[HSE] Au2InSn intermetallic (space group Pmmn, no. 59), (100) surface plane, film thickness 8.5 Å: work function φ = 4.39 eV
[GGA-PBEsol] Y4ScAg5 intermetallic (space group P4/mmm, no. 123), (101) surface plane, film thickness 10.3 Å: work function φ = 3.57 eV